r2SCAN gives Mg2CuAu8 (Immm) an Im ε_inter at ħω = 3 eV of 6.9 and an Im ε_inter at ħω = 5 eV of 4.3.

r2SCAN gives Mg4Pt2Zn (R-3m, rhombohedral) an Im ε_inter at ħω = 3 eV of 10 and an Im ε_inter at ħω = 5 eV of 3.8.

r2SCAN predicts that Y3AuN (Pm-3m, cubic) has an Im ε_inter at ħω = 3 eV of 8.3 and an Im ε_inter at ħω = 5 eV of 6.1.

r2SCAN predicts that Sc4NiGa12 (Im-3m) has an Im ε_inter at ħω = 0.5 eV of 117, an Im ε_inter at ħω = 0.75 eV of 63, an Im ε_inter at ħω = 1 eV of 65, an Im ε_inter at ħω = 1.25 eV of 52, an Im ε_inter at ħω = 1.5 eV of 32 and an Im ε_inter at ħω = 2 eV of 27.

r2SCAN gives Os2B3 (P63/mmc, hexagonal) an Im ε_inter at ħω = 0.5 eV of 17, an Im ε_inter at ħω = 0.75 eV of 21, an Im ε_inter at ħω = 1 eV of 16, an Im ε_inter at ħω = 1.25 eV of 13, an Im ε_inter at ħω = 1.5 eV of 13 and an Im ε_inter at ħω = 2 eV of 9.9.

r2SCAN gives NdNiSb2 (P4/nmm, tetragonal) an Im ε_inter at ħω = 3 eV of 10 and an Im ε_inter at ħω = 5 eV of 9.1.

r2SCAN predicts that Ca2LaAg6 (P6/mmm, hexagonal) has an Im ε_inter at ħω = 3 eV of 5.2 and an Im ε_inter at ħω = 5 eV of 4.2.

r2SCAN gives Zr4Ni3Al16 (P4/mmm) an Im ε_inter at ħω = 3 eV of 15 and an Im ε_inter at ħω = 5 eV of 12.

r2SCAN gives cubic GdCu5 an Im ε_inter at ħω = 0.5 eV of 154, an Im ε_inter at ħω = 0.75 eV of 56, an Im ε_inter at ħω = 1 eV of 24, an Im ε_inter at ħω = 1.25 eV of 11, an Im ε_inter at ħω = 1.5 eV of 10 and an Im ε_inter at ħω = 2 eV of 22.

r2SCAN gives Y3Au4Zn7 (C2/m, monoclinic) an Im ε_inter at ħω = 0.5 eV of 103, an Im ε_inter at ħω = 0.75 eV of 61, an Im ε_inter at ħω = 1 eV of 43, an Im ε_inter at ħω = 1.25 eV of 34, an Im ε_inter at ħω = 1.5 eV of 29 and an Im ε_inter at ħω = 2 eV of 16.

r2SCAN gives Sr3Ni4Al2 (C2/m, monoclinic) an Im ε_inter at ħω = 0.5 eV of 66, an Im ε_inter at ħω = 0.75 eV of 40, an Im ε_inter at ħω = 1 eV of 26, an Im ε_inter at ħω = 1.25 eV of 18, an Im ε_inter at ħω = 1.5 eV of 15 and an Im ε_inter at ħω = 2 eV of 12.

r2SCAN+rVV10 predicts that SrCoZnP (P4/nmm, tetragonal) has an Im ε_inter at ħω = 0.5 eV of 37, an Im ε_inter at ħω = 0.75 eV of 47, an Im ε_inter at ħω = 1 eV of 34, an Im ε_inter at ħω = 1.25 eV of 22, an Im ε_inter at ħω = 1.5 eV of 13 and an Im ε_inter at ħω = 2 eV of 8.6.